- 4H-SiC (space group P63mc), Ti on Si's site next to a vacancy of C, in its lowest form at each charge: HSE (remark: the spin is unsure; not checked against measurements) (0/1+) thermodynamic transition level above the valence band edge 1.32 eV, pressure derivative of the (+1/0) level position above the valence-band maximum -3 meV/GPa, pressure derivative of the (+1/0) level depth below the conduction-band minimum 6 meV/GPa
- Si₂CN₄ (space group Aea2, orthorhombic), Si-site Mo: DD-RSH-CAM (remark: less sure for a partly filled d or f shell) (1+/2+) thermodynamic transition level above the valence band edge 1.35 eV, (1+/2+) thermodynamic transition level below the conduction band edge 6.10 eV, (0/1+) thermodynamic transition level above the valence band edge 2.57 eV, donor ionization energy (0/1+) 4.89 eV, acceptor ionization energy (1-/0) 4.50 eV, (1-/0) thermodynamic transition level below the conduction band edge 2.95 eV
- yttrium aluminum garnet (Y₃Al₅O₁₂), Al-site Rh, substitutional site 16a, coordination number 6 with O ligands, mean bond length at the site 1.92 Å: DD-RSH-CAM (remark: less sure for a partly filled d or f shell; the host's gap may be too wide) (2-/1-) thermodynamic transition level above the valence band edge 6.49 eV, (2-/1-) thermodynamic transition level below the conduction band edge 1.59 eV
- BN (space group F-43m), Be on B's site next to C on N's site, in its lowest form at each charge: DD-r2SCAN (remark: not checked against measurements) acceptor ionization energy (1-/0) 1.66 eV, pressure derivative of the (0/-1) level position above the valence-band maximum -1 meV/GPa, pressure derivative of the (0/-1) level depth below the conduction-band minimum 5 meV/GPa
- tetragonal BaTiO₃, Ba-site Au: HSE (remark: the perfect host is probably unstable at 0 K; spin-orbit coupling matters here, and is left out; less sure for a partly filled d or f shell; the host's gap is unsure) (1-/1+) thermodynamic transition level above the valence band edge 1.92 eV, (1-/1+) thermodynamic transition level below the conduction band edge 1.43 eV
- monoclinic HfO₂, Hf-site Lu adjacent to Hf-site In, net spin moment: 1 μB for charge -1, 0 μB for charge -2, metastable defect configuration for charge -1: HISS (remark: one charge is never the lowest (negative U); the pair isn't bound at some charges; this method missed its lab check) (2-/1-) thermodynamic transition level above the valence band edge 1.22 eV, (2-/1-) thermodynamic transition level below the conduction band edge 5.36 eV
- B-Nb₂O₅, Nb-site Ag: HSE (remark: less sure for a partly filled d or f shell; the host's gap is unsure) (1+/5+) thermodynamic transition level above the valence band edge 1.24 eV, (1+/5+) thermodynamic transition level below the conduction band edge 2.84 eV, (3-/1+) thermodynamic transition level above the valence band edge 1.74 eV, (3-/1+) thermodynamic transition level below the conduction band edge 2.34 eV, (4-/3-) thermodynamic transition level above the valence band edge 2.56 eV, (4-/3-) thermodynamic transition level below the conduction band edge 1.53 eV
- W_ad on free-standing ML 2H-WS₂ at 4% tensile biaxial strain: dielectric-dependent range-separated hybrid r2SCAN (remark: the adatom has sunk in, nearly as a split interstitial; the same atoms are lower as another defect; such values missed their lab check) (0/1+) thermodynamic transition level above the valence band edge 0.36 eV, donor ionization energy (0/1+) 1.54 eV, vacuum-referenced (+1/0) charge transition level -5.80 eV, acceptor ionization energy (1-/0) 1.72 eV, (1-/0) thermodynamic transition level below the conduction band edge 0.19 eV, vacuum-referenced (0/-1) charge transition level -4.45 eV